Computed values

According to DFT (r2SCAN), tetragonal PtLaMgGe2 in I-4m2 has a heat of formation of -0.89 eV atom⁻¹.
According to rSCAN, HgPb3S2Se2 in Pmm2 has a heat of formation of -0.49 eV atom⁻¹.